DFT results

Calculations on CO adsorbed on α-quartz SiO2(0001) with 9.7 geminal silanols per nm² (coverage 0.70 per nm², intact) with r2SCAN+rVV10 (remark: this method missed its lab check) yield an adsorption energy (negative if bound) of -0.17 eV.